Computed values

PET-MAD-S 1.6 (machine-learned potential) run on Ba₂Au₂CS (space group P6̄m2) finished: lowest zone-center optical phonon frequency (negative if imaginary) = -176.7 cm-1
PET-MAD-S 1.6 (machine-learned potential) run on GaAl6PAs6 (space group Cm) finished: formation enthalpy = -0.61 eV atom⁻¹
revPBE run on BaPbZr₂O₆ (space group P4/mmm), ε_[110] = -3%, uniaxial finished: CBM effective mass = 0.50 m_e
MACE-MPA-0 (machine-learned potential) run on CaHf₂O₅ (space group Cmcm), (001)-plane biaxial strain: -1.5% finished: volume per atom = 14.6 Å³/atom
PET-OMat-S (machine-learned potential) run on Hf2ZrV (space group Imm2) finished: Hill shear modulus = 22.08 GPa, isotropic Young's modulus in the Voigt–Reuss–Hill (VRH) scheme = 61.56 GPa, polycrystalline Poisson's ratio ν (Hill average) = 0.394, longitudinal acoustic velocity (polycrystalline average) = 3.542 km/s, polycrystalline shear wave velocity = 1.480 km/s, Debye temperature from elastic constants = 181.9 K
DFT (PBEsol) run on Cd3SeTe2 (space group I-4m2), -2.4% uniaxial strain along [100] finished: computed electronic band gap = 0.38 eV
HSEsol run on Sc2GaN3 (space group P4/mmm), on the lattice of Sc2AlN3 finished: computed smallest direct gap = 1.111 eV
DFT (PBE) run on TiSnO₄ (space group Cmmm) finished: computed smallest direct gap = 1.854 eV